Calculated properties

Within GLLB-SC, ordered WS0.5Se1.5 (P-6m2, hexagonal) (ordering with P-6m2 symmetry, 20% of pairs unlike) is found to have a calculated smallest direct gap of 1.260 eV.
Experiment gives SiC (phase not stated) a formation enthalpy of -15 kcal/mol (298 K). SiC (Imm2, orthorhombic) was studied in SevenNet-0 (machine-learned potential), where its formation energy equals 0.08 eV per atom.
Within PBEsol, Ge4Si3 (R3m, rhombohedral) (-3.6% equibiaxial strain in (0001), other strain components zero) is found to have a mean distance to the nearest neighbour of 2.341 Å, a shortest distance from Ge to its first shell of neighbours of 2.337 Å and a longest distance from Ge to its first shell of neighbours of 2.413 Å.
Within PBEsol, ordered Ga0.5Al1.5O3 (R-3, rhombohedral) (+1.5% uniaxial strain parallel to [0001]) is found to have a mean transverse strain of -0.202 %.
Within GW (G0W0@PBE), YGaAl2N4 (P-42m, tetragonal) (under +5.4% shear between [110] and [001]) is found to have a calculated smallest direct gap of 3.525 eV.
CrNbN2 (P-6m2, hexagonal) was studied in MACE-MPA-0 (machine-learned potential), where its volume equals 9.8 Å³ per atom.
Within PBE, La2YScO6 (P3m1) (remark: without LO-TO splitting) is found to have a highest zone-center phonon frequency of 612 cm⁻¹.
Experiment gives MgAg (beta', Pm-3m) a density of 6.111 g/cm³ (single crystal, 77 K). Within LDA, MgAg (R-3m) is found to have a lattice constant a of 2.982 Å, a lattice constant c of 13.54 Å, a density of 6.315 g/cm³, a mean distance to the nearest neighbour of 2.839 Å, a shortest distance from Ag to its first shell of neighbours of 2.839 Å and a longest distance from Ag to its first shell of neighbours of 2.982 Å.
Ta3V7Si6 (P-62m, hexagonal) was studied in PBEsol, where its volume equals 13.8 Å³ per atom.
Within PBE+D3(BJ), VSeTe (P-3m1, trigonal) (remark: doubtful) is found to have a density of states within about 0.2 eV of the Fermi level of 0.317 states/eV per atom and a spin polarisation near the Fermi level of -32.79 %.
CsMnCl3 (R-3m, rhombohedral) was studied in SCAN (remark: not the ground state), where its net magnetic moment equals 1.00 μB per atom.
CaIn2P2 (P63/mmc) (on the lattice of SrIn2P2) was studied in RPBE (remark: without LO-TO splitting), where its highest zone-center phonon frequency equals 261 cm⁻¹.
AgLiBi2O6 (R3, rhombohedral) was studied in MACE-MPA-0 (machine-learned potential), where its elastic constant C44 equals 31.80 GPa, its Poisson's ratio (Hill average) equals 0.345, its longitudinal speed of sound in a polycrystal equals 4.047 km/s, its transverse speed of sound in a polycrystal equals 1.970 km/s and its elastic Debye temperature equals 276.3 K.
Within PET-OMat-S (machine-learned potential), TaVMoO8 (Cm) (-3% biaxial strain in the (100) plane) is found to have a volume of 13.2 Å³ per atom.
Au2CuSn3 (P63/mmc, hexagonal) was studied in r2SCAN, where its lattice constant a equals 4.290 Å, its lattice constant c equals 16.17 Å, its density equals 10.49 g/cm³ and its mean distance to the nearest neighbour equals 2.699 Å.
Within PBEsol, TaNbO5 (P2/m) is found to have a calculated smallest direct gap of 2.585 eV.